Calculated properties

1. Hf2TiGeO8 (space group P2/m, no. 10): SevenNet-0 (machine-learned potential) mean atomic volume 11 Å³/atom